Simulation summary

Formula & System & Method & Remark & Shortest distance from the molecule's H to the surface's Si [Å] & net Bader charge on the adsorbed molecule [e] \\
\hline
methylated amorphous SiO2 (a model of SiOCH), with 2.8 Si-CH3 and 1.4 OH per nm² & H2 adsorbed on a full inhibitor layer of methanesulfonic acid (bound by MeSO3H + OH* → CH3SO3* + H2O; 0.7 per nm²), 1.45 nm² cell & r2SCAN+rVV10 & one patch of a glass that a learned potential made; the slab may have a lower form & 3.57 & 0.00 \\